First-principles data

With r2SCAN+rVV10, from the optical spectrum, we obtain for Sc2HfSe4 [Cmmm] a free-carrier plasma frequency ωp of 4.15 eV.

With PBEsol, from the optical spectrum, we obtain for Al2 Ba1 Pd2 [I4/mmm, no. 139] (wavelength: 633, thickness: 10) a free-carrier plasma frequency ωp of 5.24 eV.

With r2SCAN+rVV10, from the optical spectrum, we obtain for β-LuAlB4 (wavelength: 633, thickness: 10) a free-carrier plasma frequency ωp of 4.45 eV.

With r2SCAN, from the optical spectrum, we obtain for Al2 Cu4 Pd1 [C2/m, no. 12] a free-carrier plasma frequency ωp of 7.27 eV.